{"compound": "IrAgZn₂", "space_group": "P4/mmm", "method": "r²SCAN", "remark": "metallic, and in good metals electrons carry most of the heat", "bulk-to-shear modulus ratio": 2.84, "longitudinal wave velocity [km s⁻¹]": 4.12, "shear sound velocity [km s⁻¹]": 2.02, "Debye sound velocity v_D [km s⁻¹]": 2.27, "Debye characteristic temperature [K]": 276, "theoretical minimum κ_L [W/(m K)]": 0.76}
{"compound": "TmAuAl", "space_group": "Pnma", "method": "r²SCAN", "remark": "metallic, and in good metals electrons carry most of the heat", "bulk-to-shear modulus ratio": 2.15, "longitudinal wave velocity [km s⁻¹]": 4.03, "shear sound velocity [km s⁻¹]": 2.16, "Debye sound velocity v_D [km s⁻¹]": 2.41, "Debye characteristic temperature [K]": 265, "theoretical minimum κ_L [W/(m K)]": 0.63}
{"compound": "Sc3RhGa3Sn2", "space_group": "P-62m", "method": "r²SCAN", "remark": "metallic, and in good metals electrons carry most of the heat", "bulk-to-shear modulus ratio": 1.68, "longitudinal wave velocity [km s⁻¹]": 4.96, "shear sound velocity [km s⁻¹]": 2.86, "Debye sound velocity v_D [km s⁻¹]": 3.17, "Debye characteristic temperature [K]": 352, "theoretical minimum κ_L [W/(m K)]": 0.82}
{"compound": "CuTh₂(PO₄)₃", "space_group": "C2/c", "method": "r²SCAN", "bulk-to-shear modulus ratio": 2.89, "longitudinal wave velocity [km s⁻¹]": 5.57, "shear sound velocity [km s⁻¹]": 2.71, "Debye sound velocity v_D [km s⁻¹]": 3.04, "Debye characteristic temperature [K]": 377, "theoretical minimum κ_L [W/(m K)]": 1.1}